First-principles data

PW6B95-D3(BJ)//ωB97X-D3(BJ) run on reactant complex of the gas-phase oxidative addition Rh(C2H4)Cp + CH4 → RhH(C2H4)(CH3)Cp, singlet state (remark: not checked against measurements) finished: 298 K enthalpy referenced to the isolated reactants = -26.7 kJ mol⁻¹
HSE06 on r2SCAN geometries run on a-InGaZnO4 cooled at a rate of 3 × 10¹² K/s, In atom (neighbours O at 2.13, 2.24, 2.25, 2.33 and 2.35 Å; H at 1.85 Å; nearest metal Ga at 3.10 Å; 1.85 Å from the defect) at an O vacancy holding one H (charge +1; as H on metal; the missing O was bonded to 3 In; nearest metals In at 1.9 Å, In at 2.2 Å, In at 2.3 Å, Ga at 2.9 Å and Ga at 3.5 Å) (remark: such values missed their lab check, which had only other elements; a learned potential made the glass) finished: ¹¹⁵In quadrupole coupling C_Q (eQV_zz/h) = -235 MHz, electric-field-gradient (EFG) asymmetry η = 0.80